NaCl-type PrO: calculated and measured properties

### Lattice constant a
| source | value | notes |
|---|---|---|
| DFT (PBEsol) | 4.911 Å | calculated |
| lab | 5.031 Å | rock salt, phase prepared at high pressure |